DFT results

HSE06 on r²SCAN geometries gives a Ga atom (neighbours O at 1.86, 1.90, 1.92, 1.97 and 2.19 Å; nearest metal Ga at 2.75 Å; 4.51 Å from the defect) at an O vacancy holding one H (charge 0; as H on metal; the missing O was bonded to 2 Ga and 1 Zn; nearest metals Ga at 1.7 Å, Ga at 1.8 Å, Zn at 2.0 Å, Zn at 3.8 Å and In at 3.8 Å) in amorphous InGaZnO4 (remark: not checked against measurements; a learned potential made the glass; it may ionize in a larger cell; this method's Ga and In couplings were 30 to 70% too small in two measured radicals; the isotropic part lacks core polarization; this form is never the stable one in HSE06) a Fermi contact term of the ⁶⁹Ga nucleus of 38.2 MHz, a smallest-magnitude ⁶⁹Ga A-tensor principal value of 36.6 MHz, a ⁶⁹Ga hyperfine tensor eigenvalue of second-largest magnitude of 36.8 MHz and a principal ⁶⁹Ga HFCC (largest in magnitude) of 41.4 MHz.